Q: What does PET-OMAD-S (machine-learned potential) give for TaNbSb4 (tantalum niobium antimonide) (P2/m) (1 + 1 superlattice)?
A: The volume is 22.2 Å³/atom.